Ca<sub>2</sub>HfZr<sub>3</sub>Ir<sub>4</sub> in #21; HSE06; calculated bandgap energy 0.00 eV
Ti<sub>3</sub>Ni in #63; r2SCAN; calculated bandgap energy 0.00 eV
In<sub>3</sub>AlSb<sub>4</sub>(100) surface in #12, 7.0 Å film; PBEsol; calculated bandgap energy 0.00 eV
TaNb<sub>2</sub>Mo<sub>3</sub> in #35; HISS; calculated bandgap energy 0.00 eV
barium aluminum sulfide (BaAl<sub>2</sub>S<sub>4</sub>) in #97, (100) surface plane, 11.5 Å film; HSEsol+SOC; calculated bandgap energy 4.38 eV; vs expt.: bulk BaAl2S4 (cubic, Pa-3): band gap 4.1 eV
In<sub>4</sub>AlP<sub>4</sub>Sb(100) surface in #119, 8.4 Å film; HSEsol+SOC; calculated bandgap energy 1.12 eV
Co<sub>2</sub>Pt<sub>3</sub>(110) surface in #139, 3.8 Å film; HSE12s; calculated bandgap energy 0.00 eV
Ti<sub>3</sub>TaMn<sub>2</sub>, (101) thin film, about 11 Å thick (on the ordered crystal's own axes), with Re for the outermost Mn; HSE06; calculated bandgap energy 0.00 eV
CoPTe in #14; HSE06; calculated bandgap energy 0.56 eV
LaAg2Sn2 in I4/mmm, (100) surface, 4.5 Å film; HSE06; calculated bandgap energy 0.00 eV
PtAu(110) surface in #129, 7.9 Å film; WC; calculated bandgap energy 0.00 eV; vs expt.: bulk Au0.5Pt0.5 (alloy): band gap 0 eV (metallic, no gap)
HgTlInPbBr<sub>4</sub> in #8; HSE06; calculated bandgap energy 1.91 eV